DFT results

r2SCAN+rVV10 run on adsorbate-free amorphous HfO2, reaction Ru(dmbd)(CO)3 → Ru(dmbd)(CO)2* + CO (Ru(dmbd)(CO)3 = tricarbonyl(2,3-dimethylbutadiene)ruthenium), 1.19 nm² surface unit cell (remark: this method missed its lab check on barriers; a lower path may exist; one patch of a glass that a learned potential made) finished: activation barrier (from the adsorbed state) = 1.32 eV, transition-state energy (relative to the separated reactants) = -0.05 eV
optB88-vdW//r2SCAN+rVV10 run on β-Si3N4(0001) with 6.0 OH and 6.0 NH per nm², carrying the product of O-H* + Ru(dmpd)2 → O-Ru(dmpd)* + Hdmpd, reaction Ru(dmpd)* + H2 → RuH(dmpd)* + H* (with that H on an atom that held the fragment), 1.50 nm² surface unit cell (remark: not checked against measurements; the precursor's own reaction is doubtful; the slab has a lower form) finished: activation barrier (from the adsorbed state) = 0.79 eV, transition-state energy (relative to the separated reactants) = 0.61 eV, reaction energy (from the separated reactants to the adsorbed products) = 0.16 eV
transition-state theory on rev-vdW-DF2//r2SCAN+rVV10 run on bare NiSi(010), in the setting Pnma, whose b is the shortest axis, tetrakis(dimethylamido)hafnium adsorbed on a full inhibitor layer of butanethiol (bound by BuSH → C4H9S* + H*; 4.4 per nm²), 1.13 nm² cell (remark: not checked against measurements; crowded by its periodic images; the slab has a lower form; with estimated vibrations) finished: log10 of the rate constant of molecular desorption in s⁻¹ (150 °C) = 12.3
optB88-vdW//r2SCAN+rVV10 run on bare c-TaN(100) (distorted), reaction HfCl4 → HfCl3* + Cl* at a full inhibitor layer of ethanol (bound by EtOH → C2H5O* + ½ H2; 7.8 per nm²), 1.54 nm² surface unit cell (remark: not checked against measurements; from a constrained structure, not a true saddle; its electronic state is in doubt; the ideal slab's distortion is peculiar to this cell) finished: transition-state energy (relative to the separated reactants) = 3.17 eV, activation barrier (from the adsorbed state) = 3.65 eV
transition-state theory on ωB97M-V//r2SCAN+rVV10 run on 4H-SiC(0001), with one H on each top Si atom, (cyclopentadienyl)tris(dimethylamido)hafnium adsorbed, 0.98 nm² cell (remark: not checked against measurements; on the hexagonally stacked one of this polytype's two terraces) finished: log10 of the rate constant of molecular desorption in s⁻¹ (150 °C) = 10.7, log10 of the rate constant of molecular desorption in s⁻¹ (250 °C) = 12.2
optB88-vdW//r2SCAN+rVV10 run on bare Ge(100) in the p(2×2) buckled-dimer reconstruction, reaction Si2H6 → SiH2(SiH3)* + H*, 1.28 nm² surface unit cell (remark: r2SCAN+rVV10 missed its lab check on barriers; a lower path may exist) finished: activation barrier (from the adsorbed state) = 0.65 eV, transition-state energy (relative to the separated reactants) = 0.09 eV
optB88-vdW//r2SCAN+rVV10 run on Co(0001) (clean surface), reaction Si(nPr)(OMe)3 → C6H15O3Si* + H* (by C-H scission; Si(nPr)(OMe)3 = trimethoxy(propyl)silane), 1.47 nm² surface unit cell (remark: not checked against measurements) finished: reaction energy (from the separated reactants to the adsorbed products, with the surface annealed) = -1.12 eV
transition-state theory on HSE06-D3(BJ)//r2SCAN+rVV10 run on (101) surface of α-cristobalite SiO2 at a coverage of 4.9 OCH3 nm⁻², reaction C-H* + RuO4 → C-(RuO4·H)*, at a gas pressure of 10 Pa, in a 1.63 nm² simulation cell (remark: r2SCAN+rVV10 missed its lab check on sticking probabilities; its electronic state is in doubt) finished: Arrhenius activation energy of the reaction from the adsorbed state (250 °C) = 0.80 eV, log10 of the rate constant of the reaction from the adsorbed state in s⁻¹ (250 °C) = 3.3, log10 of the reverse rate constant in s⁻¹ (250 °C) = -13.2, log10 of the reaction probability per collision (250 °C) = -8.4
transition-state theory on HSE06-D3(BJ)//r2SCAN+rVV10 run on amorphous MoO3 surface bearing 4.1 OH groups per square nanometer, a model of the native oxide on Mo metal, tricarbonyl(trimethylenemethane)ruthenium adsorbed on a full inhibitor layer of bis(dimethylamino)dimethylsilane (bound by SiMe2(NMe2)2 + H* → SiC4H12N* + C2H7N; 2.0 per nm²), at a gas pressure of 10 Pa, in a 1.46 nm² simulation cell (remark: not checked against measurements; one patch of a glass that a learned potential made; with estimated vibrations) finished: log10 of the equilibrium fractional coverage by the intact molecule, ignoring reactions (250 °C) = -9.3
rev-vdW-DF2//r2SCAN+rVV10 run on hydroxylated monoclinic ZrO2(-111), with 4.5 bridging OH per nm², carrying the product of O-H* + MoO2(acac)2 → O-MoO2(acac)* + Hacac, reaction MoO2(acac)* + H2 → (MoO2(acac)·H2)* (with its H-H bond parted), 1.33 nm² surface unit cell (remark: not checked against measurements; its electronic state is in doubt) finished: reaction energy (from the separated reactants to the adsorbed products) = 0.21 eV
transition-state theory on optB88-vdW//r2SCAN+rVV10 run on Cu(111) (clean surface), reaction [C5H7O2]* + Ru(tmm)(CO)3 → [C5H7O2]Ru(tmm)(CO)2* + CO (Ru(tmm)(CO)3 = tricarbonyl(trimethylenemethane)ruthenium) at a full inhibitor layer of acetylacetone (enol) (bound by Hacac → C5H7O2* + ½ H2; 2.7 per nm²), at a gas pressure of 10 Pa, in a 1.48 nm² simulation cell (remark: not checked against measurements; from a constrained structure, not a true saddle; the final products' energy is unknown; with estimated vibrations) finished: log10 of the net rate per site in s⁻¹, ignoring competing reactions (150 °C) = -19.1, log10 of the net rate per site in s⁻¹, ignoring competing reactions (250 °C) = -15.7, log10 of the net rate per site in s⁻¹, ignoring competing reactions (350 °C) = -13.3
transition-state theory on optB88-vdW//r2SCAN+rVV10 (no better than guessing on published processes) run on bare C54-TiSi2(001) vs. a-SiO2 (4.1 OH/nm²), initial uptake of (benzene)(1,3-cyclohexadiene)ruthenium with no inhibitor, under 10 Pa of precursor (remark: r2SCAN+rVV10 missed its lab check on sticking probabilities; first steps on ideal surfaces, not a film's selectivity; one patch of a glass that a learned potential made; the limits are for a further step that takes 1 s or no time; the slab has a lower form; this approach missed its lab check on selectivity; uptake on SiO2 may be too low; uptake on TiSi2(001) may be too high) finished: lower limit of log10 of the uptake rate on TiSi2(001) over that on SiO2 (150 °C) = 0.0, lower limit of log10 of the uptake rate on TiSi2(001) over that on SiO2 (250 °C) = 0.6, lower limit of log10 of the uptake rate on TiSi2(001) over that on SiO2 (350 °C) = 1.3, upper limit of log10 of the uptake rate on TiSi2(001) over that on SiO2 (150 °C) = 1.1, upper limit of log10 of the uptake rate on TiSi2(001) over that on SiO2 (250 °C) = 4.5, upper limit of log10 of the uptake rate on TiSi2(001) over that on SiO2 (350 °C) = 6.9
transition-state theory on rev-vdW-DF2//r2SCAN+rVV10 run on W(110) (clean surface), reaction SiH2(NEt2)2 → SiH2(NEt2)* + NEt2* (SiH2(NEt2)2 = bis(diethylamino)silane) at a full inhibitor layer of butanethiol (bound by BuSH → C4H9S* + ½ H2; 6.1 per nm²), less one molecule per cell,, at a gas pressure of 10 Pa, in a 1.48 nm² simulation cell (remark: not checked against measurements; from a constrained structure, not a true saddle; the inhibitors move aside, over an unknown barrier; the reference layer relaxed to a lower form; the top may be a constrained point on the way into the layer; with estimated vibrations) finished: log10 of the rate constant of the reaction from the adsorbed state in s⁻¹ (250 °C) = -22.8
transition-state theory on r2SCAN+rVV10 run on Ru(10-10) (clean surface), reaction [C6H5N]H* + Ru(EtCp)2 → [C6H5N]Ru(EtCp)* + EtCpH (Ru(EtCp)2 = bis(ethylcyclopentadienyl)ruthenium) at a full inhibitor layer of aniline (bound by aniline → C6H6N* + ½ H2; 3.3 per nm²), at a gas pressure of 10 Pa, in a 0.92 nm² simulation cell (remark: not checked against measurements; a spectator ligand has slipped on or left its metal; an unconfirmed saddle; crowded by its periodic images; r2SCAN+rVV10's magnetism here may be an artefact; the separated products may be too high; with estimated vibrations) finished: log10 of the net rate per site in s⁻¹, ignoring competing reactions (150 °C) = -26.7, log10 of the net rate per site in s⁻¹, ignoring competing reactions (250 °C) = -21.8, log10 of the net rate per site in s⁻¹, ignoring competing reactions (350 °C) = -18.4
transition-state theory on HSE06-D3(BJ)//r2SCAN+rVV10 run on Co native oxide surface model: wurtzite CoO(0001), 5.7 OH/nm², all bridging, MoO2Cl2 adsorbed on a full inhibitor layer of butylphosphonic acid (bound by BuPO3H2 → PC4H10O3* + H*; 2.8 per nm²), at a gas pressure of 10 Pa, in a 1.40 nm² simulation cell (remark: not checked against measurements; with estimated vibrations) finished: log10 of the equilibrium fractional coverage by the intact molecule, ignoring reactions (400 °C) = -5.1
r2SCAN+rVV10 run on Ir(111) (clean surface), reaction MoO2Cl2 → MoO2Cl* + Cl* at a full inhibitor layer of aniline (bound by aniline → aniline*; 1.3 per nm²), less one molecule per cell,, 1.59 nm² surface unit cell (remark: not checked against measurements) finished: reaction energy (from the separated reactants to the adsorbed products) = -2.92 eV
transition-state theory on r2SCAN+rVV10 run on a-Al2O3 slab with 7.2 surface OH per nm², reaction O-H* + MoO2(acac)2 → O-MoO2(acac)* + Hacac (MoO2(acac)2 = bis(acetylacetonato)dioxomolybdenum) at a full inhibitor layer of aniline (bound by aniline + OH* → C6H6N* + H2O; 4.5 per nm²), less one molecule per cell,, at a gas pressure of 10 Pa, in a 1.11 nm² simulation cell (remark: not checked against measurements; a higher saddle may lie on the way; crowded by its periodic images; from a constrained structure, not a true saddle; one patch of a glass that a learned potential made; the slab has a lower form; the top may be a constrained point on the way into the layer; with estimated vibrations) finished: log10 of the prefactor of the reaction from the adsorbed state in s⁻¹ (250 °C) = 10.3, log10 of the rate constant of the reaction from the adsorbed state in s⁻¹ (250 °C) = -23.2
r2SCAN+rVV10 run on bare TiN(100), reaction Mo(CO)6 → Mo(CO)5* + CO* at a full inhibitor layer of benzotriazole (bound by benzotriazole → C6H4N3* + ½ H2; 5.0 per nm²), less one molecule per cell,, 1.78 nm² cell finished: reacting Mo-C distance at the transition state = 3.83 Å, reacting C-Ti distance at the transition state = 3.02 Å
transition-state theory on ωB97M-V//r2SCAN+rVV10 run on Si(110) at 1 ML H coverage (one H on every top-layer Si), reaction Si-H* + GeCl4 → Si-Cl* + GeHCl3, at a gas pressure of 10 Pa, in a 1.25 nm² simulation cell (remark: r2SCAN+rVV10 missed its lab check on sticking probabilities) finished: Arrhenius activation energy of the reaction from the adsorbed state (250 °C) = 1.98 eV, log10 of the rate constant of the reaction from the adsorbed state in s⁻¹ (250 °C) = -7.0, log10 of the reverse rate constant in s⁻¹ (250 °C) = -11.4, log10 of the reaction probability per collision (250 °C) = -20.1
ωB97M-V//r2SCAN+rVV10 run on hydroxylated rutile SnO2(110), with 4.7 terminal OH and 4.7 bridging OH per nm², reaction O-H* + MoF6 → O-MoF5* + HF, 1.29 nm² cell (remark: not checked against measurements; other bonds change too; sensitive to the slab's thickness) finished: reaction energy (from the separated reactants to the adsorbed products) = -1.09 eV, reaction energy (from the separated reactants to the separated products) = -0.38 eV, desorption energy of the gaseous product = 0.72 eV
transition-state theory on optB88-vdW//r2SCAN+rVV10 run on disordered RuO2 on Ru(0001) with an OH density of 3.8 nm⁻² (ruthenium native-oxide model), reaction C2H3O2* → CH3* + CO2 at a full inhibitor layer of acetic acid (bound by AcOH + OH* → C2H3O2* + H2O; 3.8 per nm²), 1.57 nm² surface unit cell (remark: r2SCAN+rVV10 missed its lab check on layers' densities and losses; a higher saddle may lie on the way; a structure isn't fully relaxed; faster ways of decomposing weren't searched; its electronic state is in doubt; one patch of a glass that a learned potential made; the loss may only thin the layer) finished: log10 of the net rate per site in s⁻¹, ignoring competing reactions (150 °C) = -8.7, log10 of the net rate per site in s⁻¹, ignoring competing reactions (250 °C) = -4.5, log10 of the net rate per site in s⁻¹, ignoring competing reactions (350 °C) = -1.6, log10 of the net rate per site in s⁻¹, ignoring competing reactions (450 °C) = 0.6
r2SCAN+rVV10 run on Mo(110) (clean surface), reaction InCp → C5H4In* + H* (by C-H scission; InCp = (cyclopentadienyl)indium) at a full inhibitor layer of butanethiol (bound by BuSH → C4H9S* + ½ H2; 5.9 per nm²), less one molecule per cell,, 1.54 nm² surface unit cell (remark: not checked against measurements) finished: reaction energy (from the separated reactants to the adsorbed products) = -1.15 eV
transition-state theory on r2SCAN+rVV10 (no better than guessing on published processes) run on uncovered TiN(100) vs. amorphous Si3N4 functionalized with NH2 at 4.3/nm² and NH at 4.3/nm², initial uptake of bis(1-dimethylamino-2-propoxo)copper with no inhibitor, under 10 Pa of precursor (remark: this method missed its lab check on sticking probabilities; first steps on ideal surfaces, not a film's selectivity; one patch of a glass that a learned potential made; the limits are for a further step that takes 1 s or no time; the slab has a lower form; this approach missed its lab check on selectivity; uptake on TiN(100) may be too high) finished: lower limit of log10 of the uptake rate on TiN(100) over that on Si3N4 (150 °C) = 0.0, upper limit of log10 of the uptake rate on TiN(100) over that on Si3N4 (150 °C) = 2.6
rev-vdW-DF2//r2SCAN+rVV10 run on amorphous WO3 with 4.1 OH per nm² (a model of tungsten's native oxide), carrying the product of Mo(PhEt)2 → Mo(PhEt)* + PhEt, reaction Mo(PhEt)* + H2 → MoH(PhEt·H)*, 1.46 nm² surface unit cell (remark: not checked against measurements; a higher saddle may lie on the way; a lower path may exist; one patch of a glass that a learned potential made; the precursor's own reaction is doubtful) finished: activation barrier (from the adsorbed state) = 0.46 eV, transition-state energy (relative to the separated reactants) = 0.35 eV
transition-state theory on rev-vdW-DF2//r2SCAN+rVV10 run on bare WC(0001), ending in W, reaction C4H12NSi* → CH3* + C3H9NSi* at a full inhibitor layer of (dimethylamino)trimethylsilane (bound by SiMe3(NMe2) → SiC4H12N* + CH3*; 1.1 per nm²), 0.88 nm² cell (remark: r2SCAN+rVV10 missed its lab check on layers' densities and losses; the products may lie far above their lowest places; with estimated vibrations) finished: log10 of the reverse rate constant in s⁻¹ (250 °C) = 3.6